{"compound": "a Ge vacancy near the interface of SiO2 on relaxed Si0.25Ge0.75(001)", "system": "6.1 Å into the Si0.25Ge0.75 from interface 2, at a site bonded to 3 Ge + 1 Si", "method": "r²SCAN", "remark": "one site in one model; one charge is only metastable; the same calculation in HSE06 missed its lab check", "Fermi level position above the Si0.25Ge0.75 VBM where the stable charge state changes between -3 and -4 [eV]": 0.88}